r²SCAN run on BaMg2Sb2 (P-3m1) finished: theoretical density = 4.38 g/cm^3, energy above the convex hull of competing phases = -112 meV per atom, atomization energy per atom = 3.08 eV per atom; vs experiment: density = 4.47 g/cm³ (Al2CaSi2 type, X-ray density)
r²SCAN run on ZrTiB4 (P6/mmm) finished: net magnetization = 0.0 μB/atom